LDA gives Ni2Pt7 in No. 69 a D(E) averaged from about 0.2 eV below to about 0.2 eV above EF of 1.717 states/eV per atom, a spin polarisation of the electronic states near the Fermi level of -29.51 % and a highest spin moment of any atom of 0.604 μB. WC predicts that Pt2Ge3 in P-3m1 has a D(E) averaged from about 0.2 eV below to about 0.2 eV above EF of 0.467 states/eV per atom. In experiments on Mn3B4 (orthorhombic, Immm) at ambient pressure, the ordered moment is 2.92 μB (for Mn, 4.2 K, Mn I site). r2SCAN gives Mn3B4 in No. 71 (pressure: 8 GPa) a D(E) averaged from about 0.2 eV below to about 0.2 eV above EF of 0.295 states/eV per atom, a spin polarisation of the electronic states near the Fermi level of -1.30 % and a highest spin moment of any atom of 2.455 μB. TASK gives Cu4In2Sn in R-3m (at 6 GPa) a D(E) averaged from about 0.2 eV below to about 0.2 eV above EF of 0.301 states/eV per atom. WC gives In3Sb2As in No. 139 a D(E) averaged from about 0.2 eV below to about 0.2 eV above EF of 0.578 states/eV per atom. PBEsol+SOC predicts that VNi7 in No. 187 has a D(E) averaged from about 0.2 eV below to about 0.2 eV above EF of 1.530 states/eV per atom. MS-PBEl predicts that fcc Ag has a D(E) averaged from about 0.2 eV below to about 0.2 eV above EF of 0.263 states/eV per atom and an average band velocity magnitude at EF of 14.34 10⁵ m/s. HISS gives Pt3Ag5 in No. 65 a D(E) averaged from about 0.2 eV below to about 0.2 eV above EF of 0.323 states/eV per atom. LDA gives PdPt2SbTe in P21/m (on the lattice of PdPt2AsTe) (remark: doubtful: the cells may differ in a second way, such as a distortion that only some of them made, so their differences needn't come from the stated change) a D(E) averaged from about 0.2 eV below to about 0.2 eV above EF of 0.399 states/eV per atom. SCAN gives B1 CdTe (biaxially strained by +0.75% in the (110) plane) a D(E) averaged from about 0.2 eV below to about 0.2 eV above EF of 0.442 states/eV per atom, an average band velocity magnitude at EF of 5.360 10⁵ m/s, an energy relative to the unstrained structure of 0.452 meV atom⁻¹ and a half-trace of the in-plane stress tensor (compression negative) of 0.616 GPa. TM predicts that Fe4IrRhSi2 in No. 115 has a D(E) averaged from about 0.2 eV below to about 0.2 eV above EF of 0.372 states/eV per atom, a spin polarisation of the electronic states near the Fermi level of 26.33 % and a highest spin moment of any atom of 2.842 μB. TM gives AlB2-type TiB2 in No. 191 a D(E) averaged from about 0.2 eV below to about 0.2 eV above EF of 0.136 states/eV per atom. HSE06 gives NiW in No. 221 a D(E) averaged from about 0.2 eV below to about 0.2 eV above EF of 0.512 states/eV per atom and an average band velocity magnitude at EF of 5.365 10⁵ m/s. PBEsol predicts that Y6NiGe2 in P-62m (+2% biaxial strain in the (10-10) plane, other dimensions held) has a D(E) averaged from about 0.2 eV below to about 0.2 eV above EF of 1.444 states/eV per atom, an energy relative to the unstrained structure of 8.305 meV atom⁻¹ and a half-trace of the in-plane stress tensor (compression negative) of 2.630 GPa. r2SCAN+SOC gives Mo4C3 in No. 166 a D(E) averaged from about 0.2 eV below to about 0.2 eV above EF of 0.473 states/eV per atom. r2SCAN predicts that La2NiCuSi4 in No. 38 (biaxially strained by +2.4% in the (001) plane) has a D(E) averaged from about 0.2 eV below to about 0.2 eV above EF of 0.287 states/eV per atom, an energy relative to the unstrained structure of 11.19 meV atom⁻¹ and a half-trace of the in-plane stress tensor (compression negative) of 3.929 GPa. BEEF-vdW predicts that Zr2Ti4GeAs2 in No. 38 has a D(E) averaged from about 0.2 eV below to about 0.2 eV above EF of 0.529 states/eV per atom. PBEsol gives Al3Te4 in No. 12 a D(E) averaged from about 0.2 eV below to about 0.2 eV above EF of 0.229 states/eV per atom. LDA predicts that 1T-TiSe2 in No. 164 (uniaxial [11-20] strain of +0.75%) has a D(E) averaged from about 0.2 eV below to about 0.2 eV above EF of 0.324 states/eV per atom, an average band velocity magnitude at EF of 4.071 10⁵ m/s, an energy relative to the unstrained structure of 0.380 meV atom⁻¹ and a longitudinal stress in uniaxial tension (+) or compression (−) of 0.836 GPa. BEEF-vdW predicts that Lu2Co3NiSi4 in No. 21 has a D(E) averaged from about 0.2 eV below to about 0.2 eV above EF of 0.632 states/eV per atom. WC gives Au4Ga3Bi3 in P3m1 (on the lattice of Au4Ga3Sb3) a D(E) averaged from about 0.2 eV below to about 0.2 eV above EF of 0.367 states/eV per atom. PBEsol gives Fe3CoPt2 in No. 10 a D(E) averaged from about 0.2 eV below to about 0.2 eV above EF of 0.636 states/eV per atom, a spin polarisation of the electronic states near the Fermi level of -37.70 % and a highest spin moment of any atom of 2.780 μB. HSE12 gives Mn2Fe3Co2 in Cm (+3.6% shear strain between [010] and [001]) a D(E) averaged from about 0.2 eV below to about 0.2 eV above EF of 0.219 states/eV per atom, a spin polarisation of the electronic states near the Fermi level of -14.90 % and a highest spin moment of any atom of 3.663 μB. AM05 gives CaAg2Ga3 in No. 191 (with the lattice vectors of SrAg2Ga3) a D(E) averaged from about 0.2 eV below to about 0.2 eV above EF of 0.304 states/eV per atom.